Simulation summary

r2SCAN gives cleavage through a sheet of interstitial O in the (111) plane of Rh (space group Fm-3m) (4.0 O per nm² or 1 per 4 primitive cells of the plane, neutral cell, cut between atomic planes 2.19 Å apart) (remark: r2SCAN probably overstates the clean faces' magnetism) a traction (at a rigid opening of 2.2 Å) of 2.56 GPa.